We ran r²SCAN ΔSCF on r²SCAN+rVV10 geometries on a C atom (in C7H9MgO3; bonded to H, 2 C and Mg) of the adsorbed product of the step O-Mg(EtCp)* + O3 → O-Mg(EtCpO3)* (earlier: Mg(EtCp)2 binds at O-H and loses EtCp as EtCpH) on hydroxylated α-cristobalite SiO2(101) (single silanols, 4.9 OH/nm²) (θ = 0.61 nm⁻²) (remark: its lab check passed, but had no case like this; the product may have lower forms) and found that its core-level C 1s binding energy (from the vacuum level of the adsorbate-free surface, calibrated to one measured line) is 288.69 eV.
When a C atom (in C13H17HfO; bonded to 3 H and C; one of 2 alike) of reacted Hf(MeCp)2Me(OMe) (split into C13H17HfO (on O) and CH3 (on Cu)) on clean (111)-oriented Cu2O surface (θ = 0.81 nm⁻²) is calculated with HSE06 ΔSCF on r²SCAN+rVV10 geometries (remark: its lab check passed, but had no case like this; another termination may be more stable; the surface is metastable, as it has a lower form; includes a rearrangement of the slab; other products may be lower), the core-level C 1s binding energy (from the vacuum level of the adsorbate-free surface, calibrated to one measured line) is 290.22 eV.
When a C atom (in C4H9O; bonded to 3 H and C; one of 3 alike) of reacted Hf(OtBu)4 (split into C12H27HfO3 (on O) and C4H9O (on Mo)) on Mo(110), with half a layer of O in threefold hollows (2×1) (coverage 0.55 per nm²) is calculated with RPBE ΔSCF on r²SCAN+rVV10 geometries (remark: its lab check passed, but had no case like this; other products may be lower), the core-level C 1s binding energy (from the Fermi level, calibrated to one measured line) is 284.34 eV.
When a surface C atom (bonded to 3 Si, and to C of the adsorbate; level with the adsorbate-free surface's top heavy atom) beside intact adsorbed aniline on clean hexagonal 4H-SiC(11-20) (θ = 0.93 nm⁻²) is calculated with r²SCAN ΔSCF on r²SCAN+rVV10 geometries, the core-level C 1s binding energy (from the vacuum level of the adsorbate-free surface, calibrated to one measured line) is 288.81 eV, the core-level C 1s binding-energy shift (relative to the substrate's own line) is 1.01 eV, the initial-state part of the C 1s shift (relative to the substrate's own line) is 0.88 eV and the final-state (screening) part of the C 1s shift (relative to the substrate's own line) is 0.13 eV.
When a C atom (in C2H7N, which has no bond to the surface; bonded to 3 H and N; one of 2 alike) of reacted Hf(NMe2)4 (split into C6H19HfN3 (with H from the slab, on Hf and O) and C2H7N (with H from the slab, with no bond to the surface)) on hydroxylated (-111) facet of m-HfO2 bearing 2.3 terminal and 2.3 bridging OH groups plus 2.3 adsorbed H2O per nm² (θ = 0.76 nm⁻²) is calculated with PBEsol ΔSCF on r²SCAN+rVV10 geometries (remark: its lab check passed, but had no case like this; other products may be lower), the core-level C 1s binding energy (from the vacuum level of the adsorbate-free surface, calibrated to one measured line) is 291.15 eV.
We ran RPBE ΔSCF on r²SCAN+rVV10 geometries on a C atom (in C6H18N3Sn; bonded to 3 H and N; one of 6 alike) of reacted Sn(NMe2)4 (split into C6H18N3Sn (on Ni and Si) and C2H6N (on Si)) on pristine NiSi(010) in the Pnma setting with b as the smallest lattice parameter (θ = 0.44 nm⁻²) (remark: its lab check passed, but had no case like this; the thin slab distorts; the surface is metastable, as it has a lower form; other products may be lower) and found that its core-level C 1s binding energy (from the Fermi level, calibrated to one measured line) is 285.60 eV.
We ran PBEsol ΔSCF on r²SCAN+rVV10 geometries on a C atom (in a molecule with no bond to the surface; bonded to 3 H and C) of intact adsorbed Si(nPr)(OMe)3 on β-Si3N4(0001) with 6.0 NH2 and 6.0 NH per nm² (coverage 0.67 per nm²) (remark: its lab check passed, but had no case like this) and found that its core-level C 1s binding energy (from the vacuum level of the adsorbate-free surface, calibrated to one measured line) is 289.35 eV.
When a C atom (bonded to 3 H and C; one of 6 alike) of intact adsorbed SiH2(NHtBu)2 on InGaZnO4 (amorphous, 6.9 surface OH per nm²) (θ = 0.43 nm⁻²) is calculated with PBEsol ΔSCF on r²SCAN+rVV10 geometries (remark: its lab check passed, but had no case like this; one small patch, and a learned potential made the glass; the surface is metastable, as it has a lower form; a bond of the surface opens), the core-level C 1s binding energy (from the vacuum level of the adsorbate-free surface, calibrated to one measured line) is 289.70 eV.